Simulation summary

| formula | space group | method | remark | result |
|---|---|---|---|---|
| Ni3B | No. 62 | rev-vdW-DF2 | not checked against measurements | harmonic enthalpy of formation at 298 K -0.268 eV/atom |
| Ti5P3 | No. 62 | r2SCAN+rVV10//rev-vdW-DF2 | not checked against measurements | harmonic enthalpy of formation at 298 K (from solid Ti and black phosphorus) -1.252 eV/atom |
| orthorhombic W2C | - | rev-vdW-DF2 | not checked against measurements | harmonic enthalpy of formation at 298 K -0.082 eV/atom |
| eta2-AlCu | - | RPBE//rev-vdW-DF2 | - | harmonic enthalpy of formation at 298 K -0.210 eV/atom |
| Zn12Sc | No. 139 | r2SCAN+rVV10//rev-vdW-DF2 | not checked against measurements; counts from a magnetic state of an element, which rev-vdW-DF2 finds nonmagnetic | harmonic enthalpy of formation at 298 K -0.169 eV/atom |
| Ta2N | No. 162 | r2SCAN+rVV10//rev-vdW-DF2 | not checked against measurements | harmonic enthalpy of formation at 298 K (from solid Ta and N2 gas at 1 bar) -1.080 eV/atom |
| C15 HfZn2 | Fd-3m | RPBE//rev-vdW-DF2 | not checked against measurements | harmonic enthalpy of formation at 298 K -0.198 eV/atom |
| Zr3Si | No. 86 | RPBE//rev-vdW-DF2 | - | harmonic enthalpy of formation at 298 K -0.566 eV/atom |